DFT results

Calculations on Mo2NbTi6 (P-3m1) with r2SCAN yield a V_zz at the Nb nucleus of 15.4 ×10²¹ V/m², an asymmetry parameter of the electric field gradient at Nb of 0.00, a magnitude of the Nb quadrupole coupling constant of 119 MHz, a Nb NQR frequency ν_NQR (highest line) of 19.8 MHz, a V_zz at the Mo nucleus of 18.7 ×10²¹ V/m² and an asymmetry parameter of the electric field gradient at Mo of 0.00.

With r2SCAN, we obtain for FeGeAsO (Pmc2_1) a V_zz at the Fe nucleus of -2.79 ×10²¹ V/m², an asymmetry parameter of the electric field gradient at Fe of 0.20, a V_zz at the Ge nucleus of 8.66 ×10²¹ V/m², an asymmetry parameter of the electric field gradient at Ge of 0.21, a magnitude of the Ge quadrupole coupling constant of 41.0 MHz and a Ge NQR frequency ν_NQR (highest line) of 6.81 MHz.

Calculations on Al7Ag (R-3m) with r2SCAN yield a V_zz at the Ag nucleus of 0.95 ×10²¹ V/m² and an asymmetry parameter of the electric field gradient at Ag of 0.00.

Calculations on La4N2S3 (Pnnm) with r2SCAN yield a V_zz at the N nucleus of 0.86 ×10²¹ V/m², an asymmetry parameter of the electric field gradient at N of 0.13, a magnitude of the N quadrupole coupling constant of 0.425 MHz and a N NQR frequency ν_NQR (highest line) of 0.333 MHz.

Calculations on Sc2Se (Cmcm) with r2SCAN yield a V_zz at the Se nucleus of -3.44 ×10²¹ V/m² and an asymmetry parameter of the electric field gradient at Se of 0.54.

Calculations on Ba2AlNpS6 (Fm-3m) with r2SCAN yield a V_zz at the Ba nucleus of 0.00 ×10²¹ V/m², a V_zz at the Al nucleus of 0.00 ×10²¹ V/m², a V_zz at the Np nucleus of 0.00 ×10²¹ V/m², a V_zz at the S nucleus of 3.12 ×10²¹ V/m², an asymmetry parameter of the electric field gradient at S of 0.00 and a magnitude of the S quadrupole coupling constant of 5.24 MHz.

With r²SCAN+rVV10, we obtain for CsGeIBr2 (P4/mmm) a V_zz at the Br nucleus of 31.1 ×10²¹ V/m², an asymmetry parameter of the electric field gradient at Br of 0.02, a magnitude of the Br quadrupole coupling constant of 232 MHz and a Br NQR frequency ν_NQR (highest line) of 116 MHz.

Calculations on NaSiON (Pca2_1) with r2SCAN yield a V_zz at the O nucleus of 4.03 ×10²¹ V/m², an asymmetry parameter of the electric field gradient at O of 0.19, a magnitude of the O quadrupole coupling constant of 2.50 MHz, an O NQR frequency ν_NQR (highest line) of 0.744 MHz, a V_zz at the N nucleus of -3.90 ×10²¹ V/m² and an asymmetry parameter of the electric field gradient at N of 0.05.

With r2SCAN, we obtain for GdSi3N5 (P2_12_12_1) a V_zz at the Gd nucleus of -19.3 ×10²¹ V/m², an asymmetry parameter of the electric field gradient at Gd of 0.96, a magnitude of the Gd quadrupole coupling constant of 594 MHz and a Gd NQR frequency ν_NQR (highest line) of 339 MHz.

Calculations on CrLa3N5 (I4/mcm) with r2SCAN yield a V_zz at the Cr nucleus of -1.33 ×10²¹ V/m², an asymmetry parameter of the electric field gradient at Cr of 0.00, a magnitude of the Cr quadrupole coupling constant of 4.83 MHz and a Cr NQR frequency ν_NQR (highest line) of 2.42 MHz.

Calculations on HfFe4B2 (P42/mnm) with r2SCAN yield a V_zz at the B nucleus of -0.33 ×10²¹ V/m², an asymmetry parameter of the electric field gradient at B of 0.97, a magnitude of the B quadrupole coupling constant of 0.324 MHz and a B NQR frequency ν_NQR (highest line) of 0.186 MHz.

Calculations on CuZrHf (Cmcm) with r2SCAN yield a V_zz at the Hf nucleus of 1.43 ×10²¹ V/m², an asymmetry parameter of the electric field gradient at Hf of 0.99, a magnitude of the Hf quadrupole coupling constant of 116 MHz, a Hf NQR frequency ν_NQR (highest line) of 22.3 MHz, a V_zz at the Zr nucleus of -0.83 ×10²¹ V/m² and an asymmetry parameter of the electric field gradient at Zr of 0.81.

With r²SCAN+U, we obtain for HfCrBa2O6 (I4/mmm) a V_zz at the Ba nucleus of 3.38 ×10²¹ V/m², an asymmetry parameter of the electric field gradient at Ba of 0.00, a magnitude of the Ba quadrupole coupling constant of 19.3 MHz, a Ba NQR frequency ν_NQR (highest line) of 9.65 MHz, a V_zz at the Cr nucleus of -7.98 ×10²¹ V/m² and an asymmetry parameter of the electric field gradient at Cr of 0.00.

With r2SCAN, we obtain for Os5Sc2B4 (Pbam) a V_zz at the Sc nucleus of 3.96 ×10²¹ V/m², an asymmetry parameter of the electric field gradient at Sc of 0.32, a magnitude of the Sc quadrupole coupling constant of 21.1 MHz and a Sc NQR frequency ν_NQR (highest line) of 4.46 MHz.

Calculations on C6H6BrClKNO3S (P2_1/c) with r²SCAN+rVV10 yield a V_zz at the K nucleus of -0.68 ×10²¹ V/m², an asymmetry parameter of the electric field gradient at K of 0.93, a magnitude of the K quadrupole coupling constant of 0.986 MHz, a K NQR frequency ν_NQR (highest line) of 0.560 MHz, a V_zz at the N nucleus of 12.1 ×10²¹ V/m² and an asymmetry parameter of the electric field gradient at N of 0.97.

With r²SCAN+rVV10, we obtain for ZrCs2Se3 (Cmcm) a V_zz at the Cs nucleus of -5.40 ×10²¹ V/m², an asymmetry parameter of the electric field gradient at Cs of 0.94, a magnitude of the Cs quadrupole coupling constant of 0.448 MHz, a Cs NQR frequency ν_NQR (highest line) of 0.087 MHz, a V_zz at the Zr nucleus of 3.50 ×10²¹ V/m² and an asymmetry parameter of the electric field gradient at Zr of 0.83.